DFT results

crystal, symmetry, system, theory, result, experiment
WTaSe₄, "P-6m2, no. 187", +1.5% (0001) biaxial strain, rev-vdW-DF2, lattice constant a 3.426 Å; lattice constant c 12.90 Å; density 8.620 g/cm³; mean distance to the nearest neighbour 2.586 Å; shortest distance from Ta to its first shell of neighbours 2.601 Å; longest distance from Ta to its first shell of neighbours 2.601 Å, "unstrained W0.50Ta0.50Se2 (alloy, CdCl2 type, R-3m): density = 8.999 g/cm³ (powder, X-ray density)"
tetragonal HfO₂, -, -, DFT (PBEsol), lattice constant a 3.552 Å; lattice constant c 5.131 Å; density 10.80 g/cm³; mean distance to the nearest neighbour 2.057 Å, HfO2 (phase not stated): density = 10.108 g/cm³ (X-ray diffraction)
Ga4C, R-3m, -, r2SCAN meta-GGA, lattice constant a 7.505 Å; lattice constant c 17.14 Å; density 5.200 g/cm³; mean distance to the nearest neighbour 2.048 Å; shortest distance from Ga to its first shell of neighbours 2.098 Å; longest distance from Ga to its first shell of neighbours 2.652 Å, -
Zr₂NiKF₁₁, "P-1, no. 2", -, PBE+U, lattice constant a 5.619 Å; lattice constant b 5.762 Å; lattice constant c 7.798 Å, -
VMo₃S₄Se₄, "P3m1, no. 156", +1% (0001) biaxial strain, PBE+D3(BJ), lattice constant a 3.244 Å; lattice constant c 24.54 Å; density 5.814 g/cm³; mean distance to the nearest neighbour 2.436 Å; shortest distance from Mo to its first shell of neighbours 2.410 Å; longest distance from Mo to its first shell of neighbours 2.530 Å, -
ZrHfPb₂O₆, "P4/mmm, no. 123", 6 GPa, DFT (PBEsol), lattice constant a 4.081 Å; lattice constant c 8.164 Å; density 9.526 g/cm³; mean distance to the nearest neighbour 2.205 Å; shortest distance from Pb to its first shell of neighbours 2.879 Å; longest distance from Pb to its first shell of neighbours 2.893 Å, -
Sn₂NiCu₃Ag₂, "Amm2, no. 38", -1% (001) biaxial strain, DFT (PBEsol), lattice constant a 4.326 Å; lattice constant b 5.455 Å; lattice constant c 10.18 Å; density 9.711 g/cm³; mean distance to the nearest neighbour 2.643 Å; shortest distance from Ni to its first shell of neighbours 2.635 Å, -
Sn₂Cu₃Ni₃, "Pm, no. 6", uniaxially strained by +0.75% along [001], DFT (PBEsol), lattice constant a 5.270 Å; lattice constant b 4.239 Å; lattice constant c 5.361 Å; density 9.591 g/cm³; mean distance to the nearest neighbour 2.542 Å; shortest distance from Ni to its first shell of neighbours 2.534 Å, -
Ti₂PbSrO₆, "P4mm, no. 99", 7.5 GPa, DFT (PBE), lattice constant a 5.509 Å; lattice constant c 3.941 Å; density 6.755 g/cm³; mean distance to the nearest neighbour 2.054 Å; shortest distance from Ti to its first shell of neighbours 1.856 Å; longest distance from Ti to its first shell of neighbours 1.953 Å, -
ordered Sn₀.₂₅Si₀.₂₅Ge₀.₅, "P3m1, no. 156", -, DFT (PBE), lattice constant a 4.177 Å; lattice constant c 13.72 Å; density 4.680 g/cm³; mean distance to the nearest neighbour 2.510 Å; shortest distance from Ge to its first shell of neighbours 2.419 Å; longest distance from Ge to its first shell of neighbours 2.683 Å, -
wurtzite SnC, "P6₃mc, no. 186", -, DFT (PBEsol), lattice constant a 3.553 Å; lattice constant c 5.818 Å; density 6.823 g/cm³; mean distance to the nearest neighbour 2.176 Å, -
WMoN2, P-3m1, -2% biaxial strain in the (0001) plane, DFT (PBE), lattice constant a 2.800 Å; lattice constant c 5.820 Å; density 12.93 g/cm³; mean distance to the nearest neighbour 2.174 Å; shortest distance from Mo to its first shell of neighbours 2.178 Å; longest distance from Mo to its first shell of neighbours 2.178 Å, -